thermal ALD of molybdenum films on Mo(110) from MoOCl$_{3}$, with SiH(CH$_{3}$)$_{3}$ as the second reactant (doses: 10 Pa for 2 s then 100 Pa for 10 s, with 5 s purges) was studied in a mean-field microkinetic model on RPBE//rev-vdW-DF2 (worse than guessing on published processes) (remark: this model missed its lab check; saturation is unsure, as dense layers rebuild the surface; no growth of Mo, with solid C favoured; that may be false, as this functional puts deposition too far uphill; not yet steady), where its net Mo growth per cycle at 200 °C equals 0.00 atoms/nm² and its net Mo growth per cycle at 300 °C equals 0.00 atoms/nm².